DFT results

Si0.5Ge0.5(100) 2×1 with a single Cl bonded to each dimer atom, etch step (*Si)GeCl3 → *SiCl + GeCl2(g) (GeCl2 leaving; once the site has reacted with 2 Cl2), site with one Ge atom initially bonded to three Cl (2.17, 2.17, 2.17 Å) and one Si (2.52 Å), 1.22 nm² surface cell | r2SCAN+rVV10 (remark: includes the strain of a crowded layer; one random arrangement of the alloy) | length of the newly formed Si-Cl bond in the product: 2.06 Å
breakdown of Al(CH3)F2 already adsorbed on molybdenum (111) into AlF2* and CH3* | rev-vdW-DF2 (remark: this method puts whole depositions too far uphill) | reaction energy for separately adsorbed reactants and products: 0.18 eV
polar orthorhombic ZrO2 (space group 29) with cation-site Mg at 3.12% and compensating O vacancies on 1.56% of the O sublattice, coherently strained (001) film, +1% biaxial, disorder represented by one Zr31MgO63 quasirandom cell, single ferroelectric domain, 1-axis long, 3-axis parallel to the fluorite-referenced polarization | r2SCAN+rVV10 (remark: not checked against measurements) | 33 component of the piezoelectric stress tensor e: -1.80 C/m2 | 31 component of the piezoelectric stress tensor e: -2.11 C/m2 | 32 component of the piezoelectric stress tensor e: -1.94 C/m2 | 15 component of the piezoelectric stress tensor e: -0.37 C/m2 | 24 component of the piezoelectric stress tensor e: 0.63 C/m2
N(CH3)2 on the Si-terminated PtSi(011) surface (axes b < a < c) | rev-vdW-DF2 (remark: this method missed its lab check) | formation energy relative to CH4(g), NH3(g) and H2(g): 0.48 eV
dissociation of adsorbed CH2NH2 into adsorbed CHNH2 and H on the Co/Si-terminated CoSi2(110) surface | rev-vdW-DF2 (remark: this method missed its lab check) | activation energy from the adsorbed reactant: 1.09 eV
amorphous HfO2 with 6.7 F/nm², ligand transfer F* + Al(CH3)3 → CH3* + AlF(CH3)2, which hands CH3 to a top Hf atom (originally bonded to 5 F and 1 O), surface area of 1.19 nm² per cell | ωB97M-V//r2SCAN+rVV10 (remark: r2SCAN+rVV10 missed its lab check on barriers; a higher saddle may lie on the way; a lower path may exist; one patch of a glass that a learned potential made; the surface is metastable, as it has a lower form) | activation energy from the adsorbed state: 0.50 eV | E_TS relative to the separated reactants: -0.71 eV | barrier for the reverse step, starting from the adsorbed products: 0.82 eV | largest cumulative energy rise from any state to a later one on the reaction and desorption pathway: 1.68 eV
breakup of surface-bound CH2N into surface-bound CH2 and N fragments on (10-11)-oriented, N-terminated epsilon-phase TaN | harmonic transition-state theory on optB88-vdW//rev-vdW-DF2 (remark: the same calculation in rev-vdW-DF2 missed its lab check on barriers) | log₁₀ of the forward rate constant k_f (s⁻¹) at 200 °C: -2.2 | log₁₀ of the forward rate constant k_f (s⁻¹) at 300 °C: 0.6 | log₁₀ of the forward rate constant k_f (s⁻¹) at 400 °C: 2.5 | log10 of the reverse rate constant in s⁻¹ at 300 °C, per site at unit coverages: -5.1
Ruddlesden-Popper phase Sr5Ti4O13, (001) film at +3% biaxial strain, space group Cmc21, the ideal Ruddlesden-Popper cell's axes a ≤ b | PBEsol on r2SCAN+rVV10 geometries (remark: not checked against measurements) | average strontium Born charge along a: 2.51 e | average Born effective charge of Sr along the b axis: 2.51 e | mean cc component of the Born effective charge tensor of Sr: 2.62 e | average titanium Born charge along a: 5.93 e | average Born effective charge of Ti along the b axis: 5.93 e | mean cc component of the Born effective charge tensor of Ti: 6.29 e
Zr_i in amorphous TaN, initially placed in the largest voids and relaxed, averaged over sites | PBEsol on r2SCAN geometries (remark: not checked against measurements; a learned potential made the glass) | heat of solution relative to bulk Zr: -1.59 eV
hydrogen interstitial near the heterointerface of an amorphous SiO2 film on amorphous InGaZnO4, depth 0.6 Å in a-SiO2 from interface 2, 1 O bonds at charge +1, 1 In + 1 Zn bonds at charge -1, Fermi level at the a-InGaZnO4 valence-band maximum, referenced to H2 molecules | HISS (remark: one site in one model; not checked against measurements) | formation energy of the +1 charge state: -3.69 eV
4H-SiC in P63mc, no. 186, pair made of a S dopant on a C site and a H interstitial defect (S_C–H_i), 4H polytype, charge +1, Cs symmetry, local vibrational mode: the 2nd highest of 3 | RPBE at r2SCAN's lattice | harmonic vibrational frequency: 1403 1/cm
polar orthorhombic (Pca21) Hf0.5Zr0.5O2 with Sc on 12.5% of the cation sites and Ta on 12.5% of the cation sites, stress-free, one quasi-random Hf12Zr12Sc4Ta4O64 cell, single domain, axis 1 the long one and 3 along the polarization as counted from fluorite | hybrid DFT (HSE06) (remark: not checked against measurements) | d33 piezoelectric coefficient: -1.7 pm/V | d31 piezoelectric coefficient: -6.3 pm/V | d32 piezoelectric coefficient: -1.8 pm/V | d15 piezoelectric coefficient: -5.4 pm/V | d24 piezoelectric coefficient: 5.9 pm/V | effective d33,f of a film clamped by its substrate, along c: -3.65 pm/V
polar orthorhombic ZrO2 (space group 29) with cation-site Gd at 6.25% and compensating O vacancies on 1.56% of the O sublattice, (001)-oriented film at 0% epitaxial strain, biaxial, one Zr30Gd2O63 special quasirandom structure, uniform switching through the t-phase | DFT (r2SCAN) (remark: the same calculation in r2SCAN+rVV10 missed its lab check; real films switch at far lower fields) | ideal coercive field from the steepest point of the switching energy profile, forward: 5.9 MV/cm | intrinsic coercive field for backward switching, from the steepest slope of the energy path: 4.2 MV/cm
gaseous Mo(OH)4⁻, quartet, anion of: tetrahydroxomolybdenum | PBE0-D3(BJ)//ωB97X-D3(BJ) (remark: a ground state's spin is unsure) | ΔE_el(quartet → doublet): 0.24 eV
clean TiN(100) vs. a-SiO2 with 4.1 OH/nm², initial uptake of WF6 after the inhibitor acetylacetone (enol) (100 Pa; a full layer wherever it stays), precursor partial pressure 10 Pa | transition-state theory on optB88-vdW//r2SCAN+rVV10 (no better than guessing on published processes) (remark: r2SCAN+rVV10 missed its lab check on sticking probabilities; first steps on ideal surfaces, not a film's selectivity; one patch of a glass that a learned potential made; the slab has a lower form; this approach missed its lab check on selectivity; uptake on TiN(100) may be too high) | log10 of the uptake rate on TiN(100) over that on SiO2 at 250 °C: -9.8 | log10 of the uptake rate on TiN(100) over that on SiO2 at 400 °C: -7.7
initially bare Pd(110), after adsorbing 2.3 Cl per nm², 0.86 nm² cell | r2SCAN+rVV10 (remark: its electronic state is in doubt; r2SCAN+rVV10's magnetism here may be an artefact) | back bonds broken per computational cell: 0.0
H_Se in free-standing monolayer 2H-WSe2 | rev-vdW-DF2 | thermodynamically stable charge state with the Fermi level at mid-gap: 0.00 e
rock-salt ScSb in Fm-3m, r2SCAN structure | r2SCAN + Boltzmann transport with a constant mean free path (remark: not checked against measurements; without dispersion, so weakly bound layers or chains may lie too far apart) | transverse ordinary magnetoresistance Δρ/ρ_0 (three-axis mean, B × mean free path = 100 T·nm): 1.2 % | transverse ordinary magnetoresistance Δρ/ρ_0 (three-axis mean, B × mean free path = 1000 T·nm): 72 % | three-axis-averaged longitudinal orbital magnetoresistance at Bλ = 100 T·nm: 0.097 % | three-axis-averaged longitudinal orbital magnetoresistance at Bλ = 1000 T·nm: 1.7 %
indium zinc oxide (amorphous, 1 In per 3 Zn), O atom (bonded to 2 In and 2 Zn; 3.12 Å from the defect) at an O vacancy (charge +2; the missing O was bonded to 3 In and 1 Zn; nearest metals Zn at 1.7 Å, In at 2.6 Å, In at 2.7 Å, In at 2.8 Å and Zn at 3.2 Å) | HSE06 on r2SCAN geometries (remark: such values missed their lab check; a learned potential made the glass; includes a lasting rearrangement of the glass) | ¹⁷O NMR quadrupolar coupling parameter C_Q: 1.91 MHz
Ru(0001), with a quarter layer of O in hcp hollows (2×2), surface Ru atom (bonded to O and 9 Ru, and to 2 Si of the adsorbate; 1.2 Å below the adsorbate-free surface's top heavy atom) beside reacted Si2H6 (split into 2 × SiH2 (on O and Ru) and 2 × H (on Ru)), coverage 0.99 per nm² | PBEsol ΔSCF on r2SCAN+rVV10 geometries (remark: its lab check passed, but had no case like this; other products may be lower) | binding energy of the Ru 3d5/2 photoemission line (zero at the Fermi level, calibrated using one measured line): 279.93 eV | binding energy offset of the ruthenium 3d5/2 photoemission peak from the substrate's own peak: -0.06 eV
InGaZnO4 in the amorphous phase, Ga atom (bonded to 4 O at 1.81 to 1.88 Å), sample 8, generated by quenching, no defect introduced | HSE06 on r2SCAN geometries (remark: such values missed their lab check; a learned potential made the glass) | ⁷¹Ga quadrupole coupling C_Q (eQV_zz/h): -14.9 MHz
regular Si-N bond near the interface of nitrided SiO2 on 4H-SiC(11-20), 0.8 Å into the 4H-SiC from interface 1, total charge 0, reaction: among the atoms of Si-N + HF, a step that breaks F-H and forms Si-F and N-H | RPBE (remark: one path at one site in one model; not checked against measurements) | reaction energy, ΔE: 0.66 eV
free-standing (100) slab of antipolar orthorhombic (Pbca) Hf0.5Zr0.5O2 with 6 cation layers, layered order with alternate Hf and Zr planes, 10.0 × 5.2 × 5.1 Å reference cell for indices, 1×2 in-plane repeat, no surface passivation | HSE06 on r2SCAN+rVV10 geometries (remark: this method missed its lab check; the k-mesh can miss a band edge) | average bulk-referenced IP of the two surfaces: 8.59 eV
Ag_2/TiC(100) (clean surface), energetically preferred flat adsorption geometry | r2SCAN+rVV10 | shortest Ag-Ag distance in the cluster: 2.69 Å | minimum distance to surface C atoms: 2.16 Å | total Bader charge of the cluster: 0.09 e | Hirshfeld net spin population N↑ − N↓ of the cluster: 0.6 μ_B | adhesion energy relative to the free cluster frozen in its supported geometry (positive = bound): 2.44 eV